{"formula": "cubic Y₂O₃", "sg": "Ia-3", "case": "carbon substitutional on yttrium, 24d site, 6-fold O coordination, mean distance 2.28 Å", "xc": "r2SCAN", "unpaired-electron count n_unp at a net charge of +1": 0.0, "unpaired-electron count n_unp at a net charge of -1": 0.0, "unpaired-electron count n_unp at a net charge of -2": 1, "unpaired-electron count n_unp at a net charge of -3": 0.0, "C local moment for q = -2 (PAW sphere) [Bohr magnetons]": 0.31}
{"formula": "SiCl₂F₂/IrSi(011), Si-terminated, axes b < a < c", "xc": "rev-vdW-DF2", "change in zero-point energy upon adsorption [eV]": 0.02, "net atoms-in-molecules (AIM) charge of the adsorbate [e]": -0.05, "ΔΦ (after minus before adsorption) at one adsorbate per 1.57 nm² [eV]": 0.03, "highest harmonic wavenumber of the adsorbate [1/cm]": 939}
{"formula": "CoSi", "sg": "P2₁3", "case": "bound O–vacancy pair, with the vacancy on the Co site,, O coordinated by 2 Si and 1 Co", "xc": "RPBE on rescaled r2SCAN geometries", "remark": "not checked against measurements", "ZPE-uncorrected E_bind(O_i–vacancy) with attraction taken as positive [eV]": 1.63, "vacancy trap binding energy for the oxygen interstitial (attraction positive, r2SCAN ZPVE included) [eV]": 1.65}
{"formula": "reaction Al(CH3CH(CH2)CH3)2(CH2CHCH2)* → Al(CH3CH(CH2)CH3)2* + CH2CHCH2* on Al/Rh-terminated RhAl(110)", "xc": "optB88-vdW//rev-vdW-DF2", "remark": "the same calculation in rev-vdW-DF2 missed its lab check; a bond is so stretched that an adsorbate may be little more than its pieces; the barrier may be far too high, as the path may not begin at the reactant's lowest pose; the path may not begin at the reactant's pose; no saddle was found on the path", "energy barrier of the proposed pathway from the adsorbed reactant [eV]": 0.41}
{"formula": "single Cu atom adsorbed on the H-passivated Si(100)-2×1 surface with one H per dimer atom", "xc": "r2SCAN+rVV10", "remark": "this method missed its lab check on barriers; a lower route may have been missed; the adatom is metastable, as it's lower once it enters or rearranges the surface; it may sink or react before it hops; may depend on the cell and k-mesh", "Ed (hopping, easiest direction) [eV]": 0.310}
{"formula": "O vacancy in the vicinity of the a-InGaZnO₄/a-Al₂O₃ interface", "case": "0.6 Å into the amorphous Al2O3 from interface 1, total charge +2, reaction: H in the O vacancy + H on a nearby anion → the vacancy + H2", "xc": "HISS + transition-state theory with a kT/h prefactor", "remark": "one path at one site in one model; not checked against measurements", "log10 of the ZPE-corrected forward rate constant in s⁻¹ at 125 °C": -3.7, "log10 of the ZPE-corrected forward rate constant in s⁻¹ at 400 °C": 3.3, "log10 of the backward rate constant in s⁻¹, including ZPE correction, at 125 °C": 3.3, "log10 of the backward rate constant in s⁻¹, including ZPE correction, at 400 °C": 7.5}
{"formula": "the aqueous equilibrium [Co(H2O)6]²⁺ + C3H3N2⁻ ⇌ [Co(C3H4N2)(OH)(H2O)4]⁺ + H2O", "case": "ligand, in any protonation state: pyrazole", "xc": "ωB97M-V/SMD//B3LYP-D4 with 12 explicit outer waters", "remark": "this method missed its lab check; the method's mean absolute error on like measurements is 1.8 log units", "log K for binding at 25 °C": 8.7, "standard Gibbs energy of reaction (ΔrG°) at 25 °C [kJ/mol]": -49.7}
{"formula": "amorphous Si₃N₄ surface with 4.3 NH₂ and 4.3 NH groups per nm²", "case": "C atom (in C6H10; bonded to 2 C, and to N of the surface) of reacted 3-hexyne (inserted into a surface Si-N bond), surface coverage 0.86 nm⁻²", "xc": "r2SCAN ΔSCF on r2SCAN+rVV10 geometries", "remark": "not checked against measurements; one small patch, and a learned potential made the glass; the surface is metastable, as it has a lower form; other products may be lower", "core-level C 1s binding-energy shift (relative to C bonded to 2 C in gaseous hexyne) [eV]": -0.61, "initial-state part of the C 1s shift (relative to C bonded to 2 C in gaseous hexyne) [eV]": 0.96, "final-state (screening) part of the C 1s shift (relative to C bonded to 2 C in gaseous hexyne) [eV]": -1.57}
{"formula": "the gas-phase dissociative electron attachment e⁻ + SiHFClBr → SiHClBr⁻ + F", "xc": "CCSD(T)//ωB97X-D3(BJ)", "remark": "not checked against measurements", "thermochemical threshold Eth(0 K) [eV]": 4.15}
{"formula": "clean ruthenium (0001) surface", "case": "reaction [C4H7O]* + Hf(OtBu)4 → OtBu* + [C4H7O]Hf(OtBu)3* (Hf(OtBu)4 = tetrakis(tert-butoxo)hafnium) at a full inhibitor layer of butanal (bound by butanal → C4H7O* + ½ H2; 3.8 per nm²), less one molecule per cell,, surface cell area 1.57 nm², p = 10 Pa", "xc": "transition-state theory on optB88-vdW//r2SCAN+rVV10", "remark": "not checked against measurements; with estimated vibrations", "log10 of the site-normalized net reaction rate in s⁻¹ at 150 °C, with competing channels neglected": -17.9, "log10 of the site-normalized net reaction rate in s⁻¹ at 250 °C, with competing channels neglected": -14.9, "log10 of the site-normalized net reaction rate in s⁻¹ at 350 °C, with competing channels neglected": -13.3}
{"formula": "one Na atom on free-standing pristine monolayer 1T-SnS2", "xc": "RPBE on r2SCAN+rVV10 geometries", "remark": "not checked against measurements", "trans-sheet penetration energy barrier measured from the as-landed position [eV]": 3.28}
{"formula": "wurtzite AlN co-doped with Be (8.33% of cation sites) and Ti (8.33% of cation sites)", "case": "fully relaxed Al₄₀Be₄Ti₄N₄₈ supercell, one special quasi-random structure", "xc": "PBEsol", "remark": "not checked against measurements", "lattice constant a [Å]": 3.115, "lattice parameter c [Å]": 4.933}